Simulation summary

Q: What does r2SCAN+rVV10 give for monoclinic Na1 O2 V1 (space group #12)?
A: The mean atomic volume is 10.1 Å3/atom.

Task: estimate the DFT-PBE result for rhombohedral Ge1 O5 Zn4 (space group #160) (remark: doubtful: the gap is so narrow that the bands may be inverted).
Answer: harmonic mean of the directional hole effective masses 3.144 m_e